| formula | theory | E − E_initial [eV] |
|---|---|---|
| Si: silicon with 1 B and 2 Sb added, and 2 Si removed, structure 5a8345 | PBEsol | -0.03 |